{"formula": "WTa5", "sg": "P-3m1", "case": "at p = 4 GPa", "xc": "DFT-r2SCAN", "relative change in volume ΔV/V0 [%]": -1.757}
{"formula": "Ga3Ni2Co", "sg": "P4/mmm", "case": "at p = 8 GPa", "xc": "DFT-r2SCAN", "relative change in volume ΔV/V0 [%]": -3.893}
{"formula": "GaCl2Br", "sg": "C2/m", "case": "at 6 GPa", "xc": "r²SCAN+D3(BJ)", "relative change in volume ΔV/V0 [%]": -22.96}
{"formula": "Si5C", "sg": "I-4m2", "case": "at p = 5 GPa", "xc": "DFT-r2SCAN", "relative change in volume ΔV/V0 [%]": -3.869}
{"formula": "Ca3SSe2", "sg": "P-3m1", "case": "at p = 0.5 GPa", "xc": "DFT-r2SCAN", "relative change in volume ΔV/V0 [%]": -0.875}
{"formula": "SnScTe", "sg": "P4/nmm", "case": "at p = 2 GPa", "xc": "DFT-r2SCAN", "relative change in volume ΔV/V0 [%]": -2.968}
{"formula": "calcite CaCO3", "sg": "R-3c", "case": "at 4 GPa", "xc": "DFT-HSE06", "relative change in volume ΔV/V0 [%]": -4.633}
{"formula": "GeSi3", "sg": "P-4m2", "case": "at p = 0.5 GPa", "xc": "DFT-r2SCAN", "relative change in volume ΔV/V0 [%]": -0.542}
{"formula": "AlGa2P2Sb", "sg": "P3m1", "case": "at p = 3 GPa", "xc": "DFT-r2SCAN", "relative change in volume ΔV/V0 [%]": -3.674}
{"formula": "La2Ru2GeSi", "sg": "P4mm", "case": "at 4 GPa", "xc": "DFT-r2SCAN", "relative change in volume ΔV/V0 [%]": -4.945}
{"formula": "Al2Ga5P3Sb4", "sg": "R3m", "case": "at p = 3 GPa", "xc": "DFT-r2SCAN", "relative change in volume ΔV/V0 [%]": -4.172}
{"formula": "TaLiNaCsS4", "sg": "I-4", "case": "at p = 3 GPa", "xc": "DFT-r2SCAN", "relative change in volume ΔV/V0 [%]": -9.357}
{"formula": "ZrTiNi2Ge4", "sg": "P4mm", "case": "at 20 GPa", "xc": "DFT-r2SCAN", "relative change in volume ΔV/V0 [%]": -11.18}
{"formula": "Mg2BaN2", "sg": "P-3m1", "case": "at p = 6 GPa", "xc": "DFT-r2SCAN", "relative change in volume ΔV/V0 [%]": -5.558}
{"formula": "BaCu2GeS4", "sg": "P3121", "case": "at 2 GPa", "xc": "DFT-r2SCAN", "relative change in volume ΔV/V0 [%]": -2.879}
{"formula": "Mg5ZnO6", "sg": "P4/mmm", "case": "at 6 GPa", "xc": "DFT-r2SCAN", "relative change in volume ΔV/V0 [%]": -3.169}